Simulation summary

palladium silicide in #189, Si_Pd-V_Pd pair
functional: RPBE
remark: the same calculation in r2SCAN missed its lab check on diffusion in compounds; its lowest form is 2 × Pd vacancy plus Si interstitial; a lower path may exist; the crystal distorts easily, so it may depend on the cell
basal-plane migration energy: 0.93 eV
basal-plane migration barrier relative to the lowest metastable state on the path: 0.81 eV
saddle-point energy relative to the unreconstructed defect, in the basal plane: 0.55 eV

ruthenium aluminide in #221, germanium diffusion by exchange with a vacancy, substituting for Al, as a complex with a vacant Al site
functional: r2SCAN
remark: not checked against measurements; a structure wasn't relaxed in its final electronic state; an upper bound; activation energies built on it missed their lab check
3D migration barrier: 3.35 eV
highest transition-state energy among the impurity hops, referenced to the ground-state impurity–vacancy complex: 2.86 eV

diffusion of the Si vacancy in bulk B20 CoSi
functional: PBEsol
remark: the same calculation in r2SCAN missed its lab check; not relaxed in its magnetic state
Em: 1.03 eV

zinc-blende aluminum arsenide in #216, phosphorus diffusing interstitially, path: the lowest for long-range travel, charge -1
functional: HSE06
remark: not checked against measurements
migration energy: 1.04 eV
volume of migration, defined as +∂Em/∂p: 0.8 Å3
lowest slope of migration energy vs. tensile biaxial strain in the (001) plane among hop orientations: -46 meV/%
maximum ∂Em/∂ε_biax over orientations, (001) plane, tensile strain positive: 79 meV/%
min. dE_m/dε over orientations (uniaxial stress ∥ [110], tensile ε > 0): -59 meV/%
(∂Em/∂ε)_max over orientations, uniaxial stress along [110], tension positive: 88 meV/%

diffusion of the Ni self-interstitial in bulk NiSi2
functional: RPBE
remark: the same calculation in r2SCAN missed its lab check; a path might leave an antisite behind
Em: 1.40 eV

vanadium nitride in #187, aluminum diffusion by exchange with a vacancy, V-site substitutional–vacancy pair, vacancy also on the V site
functional: RPBE on r2SCAN geometries
remark: not checked against measurements; a structure wasn't relaxed in its final electronic state; activation energies built on it missed their lab check
migration barrier within the (001) plane: 2.48 eV
upper bound on the barrier to 3D long-range migration, Em: 2.92 eV
highest transition-state energy among the impurity hops, referenced to the ground-state impurity–vacancy complex: 1.23 eV

nickel monoaluminide in #221, palladium diffusion by exchange with a vacancy, substituting for Ni, as a complex with a vacant Ni site
functional: optB86b-vdW on r2SCAN geometries
remark: not checked against measurements; an upper bound; activation energies built on it missed their lab check
3D migration barrier: 2.45 eV
highest transition-state energy among the impurity hops, referenced to the ground-state impurity–vacancy complex: 2.33 eV

tantalum hemicarbide in #164, silver diffusion by exchange with a vacancy, substituting for Ta, as a complex with a vacant Ta site
functional: r2SCAN
remark: not checked against measurements; activation energies built on it missed their lab check
migration barrier within the (001) plane: 3.63 eV
upper bound on the barrier to 3D long-range migration, Em: 4.85 eV
highest transition-state energy among the impurity hops, referenced to the ground-state impurity–vacancy complex: 2.32 eV

Cu adatom on Al-terminated θ-CuAl2(001), lowest-energy termination, no surface reconstruction
functional: PBEsol
remark: the same calculation in r2SCAN missed its lab check on pure metals' adatoms
migration energy: 0.50 eV
effective diffusion barrier, formation energy plus migration barrier, stoichiometric crystal at 300 °C: 1.24 eV

the Ta adatom on Si/Ta-terminated CuAl2-type Ta2Si(110), ideal cut, lowest-energy termination
functional: PBEsol
remark: the same calculation in r2SCAN missed its lab check on pure metals' adatoms; its lowest form is Ta on Si's site plus Si adatom; this ideal face wouldn't be stable in equilibrium
migration energy along [001]: 2.17 eV
diffusion activation energy Q = E_f + Em along [001], stoichiometric crystal at 300 °C: 3.54 eV
saddle-point energy for hopping along [001], referenced to the unreconstructed defect: 1.96 eV
Em (⊥ [001]): 2.17 eV
activation energy Q for diffusion transverse to [001], formation plus migration, at exact stoichiometry and 300 °C: 3.54 eV
energy difference ΔE (saddle point minus unreconstructed defect) for the path across [001]: 1.96 eV

tungsten disilicide in #139, gold diffusion by exchange with a vacancy, substituting for Si, as a complex with a vacant Si site
functional: r2SCAN
remark: not checked against measurements; activation energies built on it missed their lab check
migration barrier within the (001) plane: 0.71 eV
upper bound on the barrier to 3D long-range migration, Em: 1.67 eV
highest transition-state energy among the impurity hops, referenced to the ground-state impurity–vacancy complex: 0.45 eV

diffusion of the interstitial H along the Σ3 (112)[1-10] symmetric tilt grain boundary in rock-salt TiN
functional: PBEsol
remark: not checked against measurements
migration energy along [1-10]: 1.35 eV
migration energy along [11-1]: 2.07 eV
excess migration barrier over bulk for the easiest direction: 1.06 eV
migration barrier in the easiest direction minus the bulk's, plus the segregation energy: -1.55 eV

bixbyite indium oxide, migration of the Fe_{In}–Vac_{In} pair, path: the lowest for long-range travel, charge -3
functional: r2SCAN
remark: not checked against measurements
migration energy: 1.91 eV

2H-aluminum nitride, tantalum diffusing interstitially, path: the lowest for long-range travel within one plane, charge +2
functional: PBEsol
remark: not checked against measurements
migration energy: 1.55 eV
volume of migration, defined as +∂Em/∂p: -0.4 Å3

dititanium nitride in #136, copper diffusion by exchange with a vacancy, substituting for Ti, as a complex with a vacant Ti site
functional: HSE06 on r2SCAN geometries
remark: not checked against measurements; a hybrid on so coarse a k-mesh is unreliable in a metal; activation energies built on it missed their lab check
3D migration barrier: 2.44 eV

zinc-blende gallium phosphide, sodium diffusing interstitially, path: the lowest for long-range travel, charge +1
functional: PBEsol
remark: not checked against measurements
migration energy: 1.05 eV